BaSrH3Br (P3m1) by hybrid DFT (HSE06) => computed bandgap energy 3.0 eV